Calculations on the band of the torsion of OH bonded to Si (mixed with the bend of OH bonded to Si and Ta; torsion of OH bonded to Ta; the lower in wavenumber of 2 such; 2 modes per cell) at the reacting site before the step Ta-O-H* + HfCl4 → Ta-O-HfCl3* + HCl (earlier: TaCl5 binds at O-H and loses Cl as HCl, then H2O replaces the grafted group's Cl with OH, releasing HCl (four times)) on hydroxylated (101) face of α-cristobalite SiO2 with 4.9 OH nm⁻² present as single silanols (1.6 nm² per periodic cell) with r²SCAN+rVV10 (remark: less sure, as it couples to atoms that were held) yield a weight of the assigned motion in the band of 42 %.